DFT results

Within DFT (PBEsol), Cs2SbOF5 [I4mm] is found to have a modulus of rigidity (Hill average) of 5.27 GPa, a Hill-averaged Young's modulus of 14.04 GPa, a C11 of 21.13 GPa, a C12 of 10.93 GPa and a C13 of 10.14 GPa.
In2GaAl2Sb5 [#44] was studied in PET-OMat-S (machine-learned potential), where its modulus of rigidity (Hill average) equals 22.88 GPa, its Hill-averaged Young's modulus equals 58.17 GPa, its Voigt-Reuss-Hill Poisson ratio ν_VRH equals 0.271, its H_V (empirical estimate) equals 3.455 GPa, its longitudinal wave velocity of the polycrystalline aggregate equals 3.853 km/s and its speed of sound (shear waves, polycrystal) equals 2.159 km/s.
Within MACE-MPA-0 (machine-learned potential), Sc2NiGa [#123] is found to have a modulus of rigidity (Hill average) of 41.96 GPa, a Hill-averaged Young's modulus of 108.0 GPa, a C11 of 130.8 GPa, a C12 of 64.07 GPa, a C13 of 64.21 GPa and a C33 of 113.1 GPa.
HfNbSn [#139] was studied in PET-MAD-S 1.6 (machine-learned potential), where its modulus of rigidity (Hill average) equals 31.19 GPa, its Hill-averaged Young's modulus equals 86.56 GPa, its C11 equals 137.8 GPa, its C12 equals 135.3 GPa, its C13 equals 93.00 GPa and its C33 equals 246.6 GPa.
Pd3Cu2Ge [#65] was studied in MACE-MPA-0 (machine-learned potential), where its modulus of rigidity (Hill average) equals 46.49 GPa, its Hill-averaged Young's modulus equals 126.3 GPa, its Voigt-Reuss-Hill Poisson ratio ν_VRH equals 0.358, its longitudinal wave velocity of the polycrystalline aggregate equals 4.544 km/s, its speed of sound (shear waves, polycrystal) equals 2.136 km/s and its θ_D^el equals 296.3 K.
CuPt3Al8 [Pm-3m] was studied in MACE-MPA-0 (machine-learned potential), where its modulus of rigidity (Hill average) equals 41.39 GPa, its Hill-averaged Young's modulus equals 110.7 GPa, its C11 equals 154.1 GPa, its C12 equals 93.40 GPa, its C44 equals 50.95 GPa and its Voigt-Reuss-Hill Poisson ratio ν_VRH equals 0.338.
RuAu3 [Cmmm] was studied in PET-MAD-S 1.6 (machine-learned potential), where its modulus of rigidity (Hill average) equals 46.56 GPa, its Hill-averaged Young's modulus equals 128.1 GPa, its Voigt-Reuss-Hill Poisson ratio ν_VRH equals 0.375, its longitudinal wave velocity of the polycrystalline aggregate equals 3.660 km/s, its speed of sound (shear waves, polycrystal) equals 1.636 km/s and its θ_D^el equals 215.8 K.
ZrNbWN3 [#164] was studied in SevenNet-l3i5 (machine-learned potential), where its modulus of rigidity (Hill average) equals 95.62 GPa, its Hill-averaged Young's modulus equals 258.3 GPa, its C11 equals 407.5 GPa, its C12 equals 222.3 GPa, its C13 equals 218.8 GPa and its C33 equals 462.1 GPa.
Within MACE-MPA-0 (machine-learned potential), Cs2CaCd2Te4 [#12] is found to have a modulus of rigidity (Hill average) of 9.31 GPa, a Hill-averaged Young's modulus of 23.18 GPa, a Voigt-Reuss-Hill Poisson ratio ν_VRH of 0.245, a longitudinal wave velocity of the polycrystalline aggregate of 2.397 km/s, a speed of sound (shear waves, polycrystal) of 1.394 km/s and a θ_D^el of 134.5 K.
Within MACE-MPA-0 (machine-learned potential), Al2PSbO8 [Cmmm] is found to have a modulus of rigidity (Hill average) of 138.9 GPa, a Hill-averaged Young's modulus of 342.4 GPa, a Voigt-Reuss-Hill Poisson ratio ν_VRH of 0.233, a longitudinal wave velocity of the polycrystalline aggregate of 8.979 km/s, a speed of sound (shear waves, polycrystal) of 5.300 km/s and a θ_D^el of 829.4 K.
Within SevenNet-l3i5 (machine-learned potential), BaIn2SnO6 [#146] is found to have a modulus of rigidity (Hill average) of 45.38 GPa, a Hill-averaged Young's modulus of 120.4 GPa, a C11 of 199.7 GPa, a C12 of 96.71 GPa, a C13 of 70.64 GPa and a C33 of 173.8 GPa.
Within MACE-MPA-0 (machine-learned potential), K3Nb2BiO9 [#164] is found to have a modulus of rigidity (Hill average) of 88.17 GPa, a Hill-averaged Young's modulus of 216.2 GPa, a C11 of 246.2 GPa, a C12 of 68.72 GPa, a C13 of 83.58 GPa and a C33 of 220.9 GPa.